Computed values

Formula	Space group	Case	Functional	Remark	Result
ordered Ta0.75Nb0.25N	P-6m2	-	PBEsol	-	V/N 10.6 Å³/atom
Ca3Cd2Cu2As4	P-3m1	-	r²SCAN	without LO-TO splitting	maximum zone-center phonon frequency (no LO-TO splitting) 241 cm^-1
AlInGaBAs4	Pm	-	PET-OMAD-S (machine-learned potential)	-	E_form -0.10 eV/atom
InAlPAs	Pmm2	-3.6% biaxial strain parallel to (010), zero out-of-plane strain	HSE06	-	calculated electronic band gap 1.55 eV
Y2Pt2Ni	Immm	-	PBEsol	doubtful: the average over energy may be far from the value at the Fermi level itself, and can even change the other way	electronic DOS in a window of about ±0.2 eV centered on the Fermi energy 0.935 states/eV per atom
Ti3Nb3C4N2	P4mm	-	HISS	-	calculated electronic band gap 0.00 eV
Sc6O	P-31m	at a pressure of 0.5 GPa	optB88-vdW	-	V/N 20.4 Å³/atom
SrCa2LaNi	P4/mmm	-	OFR2	-	electronic DOS in a window of about ±0.4 eV centered on the Fermi energy 0.912 states/eV per atom